Computed values

crystal, system, method, remark, result
gaseous (SiH3)2O, name: disiloxane, ωB97X-D3(BJ), -, zero-point energy 1.507 eV
hydrolytic cleavage of the indium–antimony bond of the InSb model compound InCl2(H2O)-SbH2 by H3O⁺ in aqueous acid, hydrolysis in 1 M etchant with 3 extra explicit solvent waters, ωB97M-V/SMD//B3LYP-D4, "this method missed its lab check; the metal has fewer neighbors than in many solids, so may react far more easily than its film; the metal may hold too few waters; ωB97M-V's barriers on metals are below measured ones", gas-phase electronic part of the Gibbs energy barrier at 25 °C 71.0 kJ/mol; continuum solvation part of the Gibbs energy barrier at 25 °C -21.7 kJ/mol; zero-point part of the Gibbs energy barrier at 25 °C -0.5 kJ/mol; thermal enthalpy part of the Gibbs energy barrier at 25 °C -4.2 kJ/mol; entropic (-TΔS) part of the Gibbs energy barrier at 25 °C 64.1 kJ/mol
Si3Ge in the P-4m2 structure with 12.5% Te occupancy of the Ge sublattice (1.5×10²¹ cm⁻³), "ordered alloy phase, periodic dopants in the neutral charge state, undoped r2SCAN lattice vectors, spin-orbit effects omitted", LAK on r²SCAN geometries, not checked against measurements, Fermi level above the conduction band edge (undoped host with as many electrons in rigid bands) 0.673 eV; density of states at the Fermi level (undoped host with as many electrons in rigid bands) 9.9e+21 per eV per cm³
CHCO* dissociation to CHC* + O* at the (10-15) surface of ruthenium, -, rev-vdW-DF2, not checked against measurements, reaction energy (each species adsorbed separately) -1.26 eV
solid Zr(C11H23N2)(C5Me5)(Me)2 (C11H23N2 has SMILES CCN=C([N-]C(C)(C)C)C(C)(C)C), "molecular crystal, sp. gr. P21/c, Z_prim = 4, one ordered configuration of the disordered crystal", rev-vdW-DF2, this method missed its lab check on differences between like compounds; this functional's sublimation energies depend on the pseudopotentials, static sublimation energy (no vibrations) 136.5 kJ/mol; sublimation enthalpy at 298 K (estimated as the static energy minus 2RT) 131.5 kJ/mol; energy to separate the crystal into unrelaxed molecules 140.2 kJ/mol; energy change of a free molecule on relaxing from its shape in the crystal -3.7 kJ/mol
"TiN(111) capped by 1 ML O in the next-layer N positions, with one in three O bearing H", "reaction O-H* + Mo(MeCp)(CO)2(NO) → O-Mo(CO)2(NO)* + MeCpH (Mo(MeCp)(CO)2(NO) = dicarbonyl(methylcyclopentadienyl)(nitrosyl)molybdenum), slab cell with a surface area of 0.93 nm²", RPBE//r²SCAN+rVV10, r2SCAN+rVV10 missed its lab check on barriers; the path was followed in a higher electronic state, activation barrier (from the adsorbed state) 2.18 eV; transition-state energy (relative to the separated reactants) 2.29 eV
low-density amorphous InGaZnO4 (4.75 g/cm³), "O atom (bonded to 1 In, 1 Ga and 1 Zn; 3.81 Å from the defect) at interstitial H (charge -1; as a hydroxyl; nearest metals Ga at 2.4 Å, Zn at 2.7 Å, In at 2.7 Å, In at 2.9 Å and Ga at 2.9 Å)", LAK on r²SCAN geometries, "such values missed their lab check; a learned potential made the glass; it may ionize in a larger cell; metals trap two of the electrons, and in HSE06 such forms are almost never as stable as charge +1", quadrupole coupling C_Q of ¹⁷O 4.84 MHz
Si(001)-(2×1):H, "reaction SiH3CH3(g) + H* → SiH2CH3* + H2(g) (exchange with a surface group; the two bonds swap partners) at a surface Si atom, lateral cell size 2.36 nm²", r²SCAN+rVV10, "its k-points omit Γ, so the gap may be too wide", "highest occupied level of the slab (before the step, relative to vacuum) -5.38 eV; lowest unoccupied level of the slab (before the step, relative to vacuum) -3.40 eV; highest occupied level of the slab (after the step, with any gaseous product gone, relative to vacuum) -5.31 eV"